DFT results

[Stillinger-Weber (force field)] cadmoselite (CdSe), +3% strain along the [0001] axis, no transverse cell relaxation: strain-induced change in total energy = 7.640 meV/atom, axial stress under uniaxial loading (tensile positive) = 2.905 GPa
[PET-OMAD-S (machine-learned potential)] rhombohedral Li3Zr2Ir3B [R3m, no. 160], ε_[0001] = -0.75%, uniaxial: strain-induced change in total energy = 0.457 meV/atom, axial stress under uniaxial loading (tensile positive) = -1.420 GPa
[PET-MAD-S 1.6 (machine-learned potential)] MgHfSi2O7 [C2], +2.4% biaxial strain in the (010) plane, other dimensions held: strain-induced change in total energy = 13.51 meV/atom, avg. in-plane stress (+ = tension) = 7.561 GPa
[DFT-PBE] antifluorite Mg2Pb, +1.5% (001) biaxial strain: strain-induced change in total energy = 2.271 meV/atom, avg. in-plane stress (+ = tension) = 0.831 GPa